detailed balance with unit sticking on r2SCAN+rVV10//rev-vdW-DF2 gives Ir(Me-amd)(CO)2 adsorbed on Al/Ir-terminated IrAl(110) (Me-amd: N,N'-dimethylacetamidinate) (remark: the same calculation in rev-vdW-DF2 missed its lab check on binding energies) a lg(k_des/s⁻¹) at T = 200 °C of -15.3, a lg(k_des/s⁻¹) at T = 300 °C of -9.0 and a lg(k_des/s⁻¹) at T = 400 °C of -4.6.
detailed balance with unit sticking on optB88-vdW//rev-vdW-DF2 predicts that cyclo[CH(CH3)CH2CH2CH2CH2CH2]* on Mo(110) (remark: the same calculation in rev-vdW-DF2 missed its lab check on binding energies) has a lg(k_des/s⁻¹) at T = 200 °C of 7.2, a lg(k_des/s⁻¹) at T = 300 °C of 8.8 and a lg(k_des/s⁻¹) at T = 400 °C of 9.8.
detailed balance with unit sticking on rev-vdW-DF2 gives SiCl3CH3 surface species on a TaSi2(10-12) slab with silicon termination (remark: this method missed its lab check on binding energies) a lg(k_des/s⁻¹) at T = 200 °C of 12.1, a lg(k_des/s⁻¹) at T = 300 °C of 12.7 and a lg(k_des/s⁻¹) at T = 400 °C of 13.1.
detailed balance with unit sticking on optB88-vdW//rev-vdW-DF2 gives CH2CCH2 on Al-terminated θ-CuAl2(001) (remark: the same calculation in rev-vdW-DF2 missed its lab check on binding energies) a lg(k_des/s⁻¹) at T = 200 °C of -4.9, a lg(k_des/s⁻¹) at T = 300 °C of -0.9 and a lg(k_des/s⁻¹) at T = 400 °C of 1.8.
detailed balance with unit sticking on optB88-vdW//rev-vdW-DF2 gives C2H2(ads) on Ru(10-11) (remark: the same calculation in rev-vdW-DF2 missed its lab check on binding energies) a lg(k_des/s⁻¹) at T = 200 °C of -16.7, a lg(k_des/s⁻¹) at T = 300 °C of -10.9 and a lg(k_des/s⁻¹) at T = 400 °C of -6.8.
detailed balance with unit sticking on optB88-vdW//rev-vdW-DF2 predicts that Al(C2H5)2I surface species on an Al3Ti(110) slab with aluminum termination (remark: the same calculation in rev-vdW-DF2 missed its lab check on binding energies; some starts fell apart, so it may be short-lived) has a lg(k_des/s⁻¹) at T = 200 °C of 3.7, a lg(k_des/s⁻¹) at T = 300 °C of 6.2 and a lg(k_des/s⁻¹) at T = 400 °C of 7.9.
detailed balance with unit sticking on RPBE//rev-vdW-DF2 predicts that MoOBr4 adsorbed on the (110) facet of tetragonal-phase MoSi2 terminated by molybdenum and silicon (remark: the same calculation in rev-vdW-DF2 missed its lab check on binding energies) has a lg(k_des/s⁻¹) at T = 200 °C of -19.0, a lg(k_des/s⁻¹) at T = 300 °C of -12.6 and a lg(k_des/s⁻¹) at T = 400 °C of -8.2.
detailed balance with unit sticking on optB88-vdW//rev-vdW-DF2 gives Ir(cod)Cp adsorbed on Ir(111) (cod: 1,5-cyclooctadiene) (remark: the same calculation in rev-vdW-DF2 missed its lab check on binding energies) a lg(k_des/s⁻¹) at T = 200 °C of 4.2, a lg(k_des/s⁻¹) at T = 300 °C of 6.6 and a lg(k_des/s⁻¹) at T = 400 °C of 8.3.
detailed balance with unit sticking on rev-vdW-DF2 gives CH3CN on the mixed aluminum/nickel-terminated NiAl (110) surface (remark: this method missed its lab check on binding energies) a lg(k_des/s⁻¹) at T = 200 °C of 5.4, a lg(k_des/s⁻¹) at T = 300 °C of 7.4 and a lg(k_des/s⁻¹) at T = 400 °C of 8.7.
detailed balance with unit sticking on rev-vdW-DF2 predicts that cyclo[CH(SiH3)CHCHCHCH] adsorbed on Co/Si-terminated CoSi2(110) (remark: this method missed its lab check on binding energies) has a lg(k_des/s⁻¹) at T = 200 °C of 4.0, a lg(k_des/s⁻¹) at T = 300 °C of 6.6 and a lg(k_des/s⁻¹) at T = 400 °C of 8.3.
detailed balance with unit sticking on rev-vdW-DF2 predicts that AlCl2I surface species on an Al3Ta(110) slab with aluminum termination (remark: this method missed its lab check on binding energies) has a lg(k_des/s⁻¹) at T = 200 °C of -7.9, a lg(k_des/s⁻¹) at T = 300 °C of -3.5 and a lg(k_des/s⁻¹) at T = 400 °C of -0.5.
detailed balance with unit sticking on r2SCAN+rVV10//rev-vdW-DF2 predicts that surface-bound Al(CH3CH(CH2)CH3)I2 on Al3Sc (111), Al/Sc-terminated (remark: the same calculation in rev-vdW-DF2 missed its lab check on binding energies; some starts fell apart, so it may be short-lived) has a lg(k_des/s⁻¹) at T = 200 °C of -7.7, a lg(k_des/s⁻¹) at T = 300 °C of -3.2 and a lg(k_des/s⁻¹) at T = 400 °C of -0.1.